Calculated properties

At the DFT (r2SCAN) level, Bi-for-Ti substitution in amorphous Ti₄₇N₃₃O₂₀ (unweighted average over sites) (remark: not checked against measurements; a learned potential made the glass; only 1 site gave a value; sites were chosen for an easy hop of the host's atom) shows a ΔEa vs Ti self-diffusion, vacancy hop (barrier difference − binding) of -0.58 eV.